Relaxed structures from a DFT study of the reaction CoCl2* → CoCl* + Cl* on Si-terminated CoSi2(111) precovered with 6.3 I per nm²

They can include metastable forms and reference structures, such as a clean host or a free molecule. Learned potentials proposed many of the starting structures, and made any amorphous part.

A slab (Co36I7Si72), relaxed in rev-vdW-DF2 with the first 54 atoms held:
115
Lattice="11.3475 0 0 -5.6737 9.8272 0 0 0 27.5" pbc="T T F"
Si 0 2.184 6
Si 3.783 2.184 6
Si 7.565 2.184 6
Si -1.891 5.46 6
Si 1.891 5.46 6
Si 5.674 5.46 6
Si -3.782 8.735 6
Si 0 8.735 6
Si 3.783 8.735 6
Co 1.891 1.092 6.772
Co 5.674 1.092 6.772
Co 9.456 1.092 6.772
Co 0 4.368 6.772
Co 3.783 4.368 6.772
Co 7.565 4.368 6.772
Co -1.891 7.643 6.772
Co 1.891 7.643 6.772
Co 5.674 7.643 6.772
Si 0 0 7.544
Si 3.783 0 7.544
Si 7.565 0 7.544
Si -1.891 3.276 7.544
Si 1.891 3.276 7.544
Si 5.674 3.276 7.544
Si -3.783 6.552 7.544
Si 0 6.552 7.544
Si 3.783 6.552 7.544
Si 1.891 1.092 9.088
Si 5.674 1.092 9.088
Si 9.456 1.092 9.088
Si 0 4.368 9.088
Si 3.783 4.368 9.088
Si 7.565 4.368 9.088
Si -1.891 7.643 9.088
Si 1.891 7.643 9.088
Si 5.674 7.643 9.088
Co 0 0 9.861
Co 3.783 0 9.861
Co 7.565 0 9.861
Co -1.891 3.276 9.861
Co 1.891 3.276 9.861
Co 5.674 3.276 9.861
Co -3.783 6.552 9.861
Co 0 6.552 9.861
Co 3.783 6.552 9.861
Si 0 2.184 10.633
Si 3.783 2.184 10.633
Si 7.565 2.184 10.633
Si -1.891 5.46 10.633
Si 1.891 5.46 10.633
Si 5.674 5.46 10.633
Si -3.782 8.735 10.633
Si 0 8.735 10.633
Si 3.783 8.735 10.633
Si 0.011 0.011 12.172
Si 3.77 0.009 12.172
Si 7.54 0.014 12.173
Si 1.904 3.269 12.166
Si 5.66 3.283 12.172
Si 9.438 3.292 12.178
Si 3.778 6.537 12.172
Si -0.023 6.559 12.178
Si 7.558 6.556 12.178
Co 0.008 2.204 12.936
Co 1.878 5.443 12.936
Co 3.782 8.736 12.894
Co 3.786 2.182 12.994
Co 7.541 2.2 12.968
Co -1.907 5.468 12.991
Co 5.667 5.458 12.978
Co -3.785 8.742 12.979
Co -0.026 8.748 12.969
Si 9.453 1.095 13.636
Si 1.886 7.645 13.636
Si 1.883 1.1 13.716
Si 5.669 1.095 13.746
Si -0.015 4.376 13.71
Si 3.771 4.371 13.715
Si 5.663 7.649 13.693
Si 7.55 4.375 13.75
Si -1.906 7.653 13.75
Si 3.772 8.741 15.146
Si -0.009 2.202 15.195
Si 7.554 2.173 15.238
Si 1.87 5.458 15.195
Si 0.003 8.749 15.238
Si 3.797 2.175 15.262
Si -1.899 5.463 15.268
Si 5.635 5.472 15.251
Si -3.814 8.762 15.252
Co 9.443 1.098 15.936
Co 1.878 7.651 15.936
Co 5.614 7.677 16.043
Co 1.843 1.124 16.092
Co -0.053 4.397 16.089
Co 3.73 4.392 16.089
Co 7.52 4.395 16.135
Co -1.938 7.667 16.135
Co 5.675 1.091 16.158
Si 1.851 3.299 16.526
Si 3.759 0.02 16.583
Si 11.242 0.056 16.558
Si 9.44 3.207 16.588
Si 5.643 3.285 16.583
Si 0.05 6.599 16.587
Si 3.68 6.614 16.558
Si 7.503 6.586 16.56
Si 1.99 9.77 16.626
I 2.417 0.759 18.705
I 0.575 4.036 18.674
I 8.153 4.012 18.721
I 4.336 4.086 18.703
I -1.288 7.313 18.721
I 5.949 7.49 18.697
I 6.4 0.675 18.753
